DFT results

With r²SCAN+rVV10, we obtain for the band of the Hf-O stretch of OH bonded to Hf (mixed with the bend of OH bonded to Hf; the 3rd highest in wavenumber of 3 such; 2 modes per cell) at the reacting site before the step Hf-O-H* + AlMe3 → Hf-O-AlMe2* + CH4 (earlier: HfCl4 binds at O-H and loses Cl as HCl, then H2O replaces the grafted group's Cl with OH, releasing HCl (three times)) on α-cristobalite SiO2(101) slab bearing 4.9 single silanols (≡Si-OH) per square nanometer of surface (in-plane cell area of 1.6 nm²) a mean length of the stretching bonds of 2.016 Å, a Cartesian force constant between the bond's two atoms (along the bond) of 15.1 eV/Å² and a share of the named motion in the band of 61 %.